Calculated properties

When the (110) facet of Pt₄AuCu (space group P4/mmm, #123) (7.8 Å film) is calculated with DFT-LDA, the work function is 5.80 eV. When Ag substituting for Mg (next to 6 Mg, 4 Sr and 2 Zn) in SrMg4Zn (space group Pmma) (1 in 16) is calculated with GGA-PBEsol, the density of states within about 0.4 eV of the Fermi level is 0.490 states/eV per atom. We ran r²SCAN on the (010) facet of LaCoAl (space group C2/m, #12) (6.6 Å film) and found that its mean distance to the nearest neighbour is 2.370 Å, its distance between the film's outermost nuclei is 4.875 Å and its shortest distance between two atoms is 2.301 Å. We ran MACE-MPA-0 (machine-learned potential) on Br substituting for Se (8-fold site) in Pd3Se2 (space group Cmcm) (1 in 12) and found that its substitution energy is 0.52 eV. We ran HSE on β-iron(II) sulphate and found that its theoretical widest gap near the Fermi level is 4.013 eV, its theoretical gap between filled and empty levels is 4.013 eV and its largest spin moment on one atom is 3.569 μB. As measured, FeSO4 (CrVO4 type, Cmcm) has an ordered moment of 4.1 μB (for Fe). We ran HISS+SOC on RbSiH3 (space group P21/m) and found that its theoretical band gap is 3.08 eV. We ran r²SCAN on the (112̄0) facet of InAl₂PSb₂ (space group P3m1, #156) (8.5 Å film) and found that its surface energy is 0.46 J/m². When Ti3Ge2 (space group P4/mbm) is calculated with r²SCAN, the formation energy is -0.71 eV per atom. When Ir₃S₈ (space group R3̄, #148) is calculated with DFT-LDA (remark: doubtful: it includes the strain energy of another functional's geometry), the formation energy is -0.70 eV per atom. We ran PET-OMAD-S (machine-learned potential) on the (100) facet of In₂Ga₂AlAs₅ (space group I4̄m2, #119) (6.2 Å film) and found that its surface energy is 0.64 J/m². When a neutral vacant cadmium site (Va(Cd)) (site 1 of 3) in Cd₃ZnS₂Te₂ (space group Pm, #6) (32-atom cell, from the pure elements) is calculated with r²SCAN, the formation energy is 3.45 eV. We ran r²SCAN on the (112̄0) facet of BaIr (space group R3̄m, #166) (4.4 Å film) and found that its magnetic moment is 0.00 μB per atom. We ran MACE-MPA-0 (machine-learned potential) on the neutral carbon interstitial (Cᵢ) in Ti₆GaSn₂ (space group P31m, #157) (27-atom cell, from the pure elements) and found that its formation energy is -0.73 eV. When a neutral Al-on-Zn antisite in Zn3Al2S5Se (space group R3) (33-atom cell, from the pure elements) is calculated with WC (remark: doubtful: it includes the strain energy of another functional's geometry), the formation energy is 1.15 eV. We ran r²SCAN on the (100) facet of Pd₃Zn₂O₈ (space group C2/m, #12) (9.4 Å film) and found that its surface energy is 0.42 J/m². We ran GGA-PBEsol on the (100) facet of NbSe₄ (space group P4/mcc, #124) (5.9 Å film) and found that its mean distance to the nearest neighbour is 2.422 Å, its distance between the film's outermost nuclei is 4.107 Å and its shortest distance between two atoms is 2.368 Å.